Simulation summary

At the GGA-PBEsol level, NaAs3O4I2 [Amm2] (at 4 GPa) shows an atomic volume of 16.0 Å^3/atom.
At the GGA-PBEsol level, Sr$_2$NaAuO$_4$ [P4/mmm] shows a formation energy of -1.87 eV/atom.